First-principles data

Task: estimate the HSE06, of the electrons alone, at long wavelengths result for As2 Ba1 Ca2 O8 (space group R-3m).
Answer: birefringence 0.014 and refractive index 1.774